DFT results

Sn3Pt2S10 (C2/m), two-dimensional (2D) nanosheet, 2-layer stack | rVV10 | hole mass (harmonic mean over directions): 1.130 m_e